Computed values

compound & case & method & remark & result \\
\hline
(101)-oriented alpha-cristobalite SiO$_{2}$ with a silanol number of 4.9 OH/nm2 (all single silanols) & reaction O-W(NtBu)2(NMe2)* + H2O → O-W(NtBu)(NHtBu)(NMe2)(OH)* (addition across a double bond; following O-H* + W(NtBu)2(NMe2)2 → O-W(NtBu)2(NMe2)* + HNMe2; the grafted W is bonded to one O of the surface), 1.63 nm² surface cell & r2SCAN+rVV10 & not checked against measurements & E$_{ads}$ before reaction (negative = bound) -0.78 eV; ΔE$_{rxn}$ (separated reactants → product) -0.85 eV; reaction energy from separated reactants to product at the most stable site found -0.97 eV \\
Ge(110), with one H on each top Ge atom & etch step (*Ge)(*GeH)2GeBr + HBr(g) → (*GeH)2GeBr2 + *GeH (HBr breaking the Ge-Ge back bond), 1.36 nm² cell & RPBE//r2SCAN+rVV10 & not checked against measurements & E$_{ads}$ of the reactant (negative if bound) -0.01 eV; reaction energy ΔE$_{r}$ (product relative to isolated reactants) 0.07 eV \\
clean Ta(110) & reaction AlMe2(OiPr) → AlMe(OiPr)* + Me* (dissociative adsorption), surface cell area 1.23 nm² & RPBE//r2SCAN+rVV10 & not checked against measurements & reactant adsorption energy (negative if bound) -1.25 eV; ΔE$_{rxn}$ from the separated reactants to the product -1.72 eV; reaction energy ΔE, separated reactants → product, at the most favorable site found -1.61 eV \\
H/GaN(0001), with the reaction site excluded from the H coverage & reaction H2O(g) + C2H5* → OH* + C2H6(g) (exchange with a surface group; the molecule's H atom bonds to the surface group's C atom, and the rest of the molecule stays on the surface) at a surface Ga atom, H adatoms at 0.75 per surface atom, one of them on an adjacent Ga, 1.05 nm² cell & HSE06-D3(BJ)//r2SCAN+rVV10 & not checked against measurements & reactant adsorption energy (negative if bound) -1.33 eV; ΔE$_{rxn}$ from the separated reactants to the separated products -0.40 eV; ΔE$_{rxn}$ from the separated reactants to the adsorbed products, prior to desorption -0.92 eV; energy of desorption of the gaseous product 0.52 eV \\
H-covered Si(110) with one adatom bound to each topmost Si & etch step Cl2(g) → Cl (held as an anion, near the surface but with no covalent bond to it) + Cl (on the site's neighbour Si), with the surface's Si-Si parted, and Si-H formed (the first reaction of Cl2 near the Si-Si chain bond of (*Si)(*SiH)2SiH), 1.25 nm² supercell & RPBE//r2SCAN+rVV10 & not checked against measurements & E$_{ads}$ of the reactant (negative if bound) 0.04 eV \\
amorphous HfO2 with 6.7 F per nm² & etch step *HfF4 + HF(g) → *HfF4-F + H (on 1 O), where F is shared with Hf (HF splitting its H-F bond), at a site where one Hf atom starts bonded to O at 1.96, O at 2.03, O at 2.03, F at 2.16, F at 2.18, F at 2.25, F at 2.43 Å, 1.19 nm² cell & HSE06-D3(BJ)//r2SCAN+rVV10 & not checked against measurements; one patch of a glass that a learned potential made; one site of one small amorphous model; the surface is metastable, as it has a lower form & reactant adsorption energy before reaction (negative means binding) -1.06 eV \\
β-Si$_{3}$N$_{4}$(0001) (F: 6.0 nm⁻², NH: 6.0 nm⁻²) & etch step (*N)2(*NH)SiF + FNO(g) → (*N)2SiF2 + *NH(NO) (FNO breaking the Si-N back bond (to *NH)), 1.50 nm² supercell & HSE06-D3(BJ)//r2SCAN+rVV10 with a ωB97M-V cluster correction & not checked against measurements & E$_{ads}$ of the reactant (negative if bound) -0.26 eV; reaction energy ΔE$_{r}$ (product relative to isolated reactants) 0.79 eV \\
a-InGaZnO$_{4}$ with 6.9 OH/nm² & reaction O-WCl4* + H2O → O-WCl3(OH)* + HCl (co-reactant's ligand exchange; following O-H* + WCl5 → O-WCl4* + HCl; the grafted W is bonded to one O and one OH of the surface), surface cell area 1.16 nm² & HSE06-D3(BJ)//r2SCAN+rVV10 & not checked against measurements; its electronic state is in doubt; one patch of a glass that a learned potential made; the reference surface relaxed to a lower form; the starting fragment isn't quite the equation's & reactant adsorption energy (negative if bound) -0.96 eV \\
LiF (100) & ligand transfer F* + Htfac → tfac* + HF (tfac = trifluoroacetylacetonate), which hands tfac to a top Li atom (originally bonded to 5 F), surface unit cell of 1.18 nm² & RPBE//r2SCAN+rVV10 & not checked against measurements & reactant adsorption energy before reaction (negative means binding) 0.45 eV; ΔE$_{rxn}$ (separated reactants → adsorbed products, before desorption) 1.75 eV \\
OH/H-terminated Si$_{0.5}$Ge$_{0.5}$(100), OH on the dimer Si and H on the dimer Ge, alternating sides along the row & reaction O-H* + InMe3 → O-InMe2* + CH4 (first ligand exchange), surface cell area 1.22 nm² & r2SCAN+rVV10 & not checked against measurements; one random arrangement of the alloy & reactant adsorption energy (negative if bound) -1.06 eV; ΔE$_{rxn}$ from the separated reactants to the separated products -1.63 eV; ΔE$_{rxn}$ from the separated reactants to the adsorbed products, prior to desorption -1.70 eV; energy of desorption of the gaseous product 0.07 eV \\
clean Ru(10-10) & etch step SF6(g) → 2 F (each on 2 Ru) + SF4 (on 1 Ru), where the SF4 is held only through its F, with no bond from its S to the surface (SF6 breaking its S-F bond), surface unit cell of 0.92 nm² & r2SCAN+rVV10 & not checked against measurements; its electronic state is in doubt; r2SCAN+rVV10's magnetism here may be an artefact & reactant adsorption energy before reaction (negative means binding) -0.34 eV \\
(11-20) surface of 4H-SiC with H adsorbed on the remaining sites & reaction Si2H6(g) → SiH3* + SiH3* (dissociative adsorption; SiH3 goes to the Si atom and SiH3 to the C atom) at two bonded surface atoms (bare Si and bare C), 1.07 nm² surface cell & rev-vdW-DF2//r2SCAN+rVV10 & not checked against measurements & E$_{ads}$ before reaction (negative = bound) -0.63 eV; ΔE$_{rxn}$ (separated reactants → product) -2.35 eV \\
hydroxylated wurtzite-phase ZnO(0001) surface, with 5.6 bridging OH per nm² & reaction O-ZnCl* + H2O → O-Zn(OH)* + HCl (co-reactant's ligand exchange; following O-H* + ZnCl2 → O-ZnCl* + HCl; the grafted Zn is bonded to one O and one OH of the surface), 1.08 nm² surface cell & r2SCAN+rVV10 & not checked against measurements; includes a rearrangement of the surface; the polar slab has an unscreened field; the reference surface relaxed to a lower form; the surface rearranged as it relaxed & E$_{ads}$ before reaction (negative = bound) -1.55 eV \\
hydroxylated monoclinic ZrO$_{2}$(001), with 7.5 bridging OH per nm² & reaction O-H* + WF6 → O-WF5* + HF (first ligand exchange), 1.07 nm² surface cell & r2SCAN+rVV10 & not checked against measurements & E$_{ads}$ before reaction (negative = bound) -1.58 eV; ΔE$_{rxn}$ (separated reactants → separated products) -1.30 eV; energy of the adsorbed products relative to the separated reactants, prior to desorption -2.07 eV; volatile by-product desorption energy 0.77 eV \\
hydroxylated bixbyite In$_{2}$O$_{3}$(111) surface with a bridging OH density of 3.4 nm⁻² & reaction O-H* + AlCl3 → O-AlCl2* + HCl (first ligand exchange), surface cell area 1.78 nm² & rev-vdW-DF2//r2SCAN+rVV10 & not checked against measurements & reactant adsorption energy (negative if bound) -2.81 eV; ΔE$_{rxn}$ from the separated reactants to the separated products -1.42 eV; reaction energy ΔE, separated reactants → separated products, at the most favorable site found -1.69 eV; ΔE$_{rxn}$ from the separated reactants to the adsorbed products, prior to desorption -1.76 eV; energy of desorption of the gaseous product 0.34 eV \\
otherwise clean (110)-oriented InAs surface & reaction AsH2C(CH3)3(g) + Cl* → AsHC(CH3)3* + HCl(g) (exchange with a surface group; the molecule's H atom bonds to the surface group's Cl atom, and the rest of the molecule stays on the surface) at a surface In atom, H on an adjacent As, 1.57 nm² surface cell & ωB97M-V//r2SCAN+rVV10 & not checked against measurements & reactant adsorption energy (negative if bound) -1.15 eV; ΔE$_{rxn}$ from the separated reactants to the separated products 0.74 eV \\